Calculated properties

an O dangling bond (backed by three Hf) with F in place of the O near the interface of amorphous HfO2 on monolayer WS2 (1.9 Å into the a-HfO2 from interface 1) was studied in HISS (remark: one site in one model; shallow levels aren't counted), where its q (stable for all EF in the 1L-WS2 gap) equals 0.00 e.